Simulation summary

Calculations on Be on Al's site in NiAl in Pm-3m with optB86b-vdW on r²SCAN geometries (remark: not checked against measurements) yield a Be impurity formation energy, referenced to bulk Be and bulk Al of 0.76 eV.